Simulation summary

HSE12s gives a (110)-oriented Li$_{2}$PtAl surface in F-43m (12.7 Å thin film) a D(E) averaged from about 0.2 eV below to about 0.2 eV above E$_{F}$ of 0.337 states/eV per atom.

HSE06 hybrid DFT gives P substituting for Se in Na3NbS2Se2 in Fmm2 (1 in 8) a ΔE$_{sub}$ of 2.71 eV.

HSE06 hybrid DFT gives a (010)-oriented Ag$_{2}$CdSiS$_{3}$Se surface in Cm (15.7 Å thin film) a valence band maximum below the vacuum level of 6.51 eV.

HSE06 hybrid DFT gives the (100) surface of HfAgZn in I4mm (7.6 Å film) a calculated electronic band gap of 0.00 eV.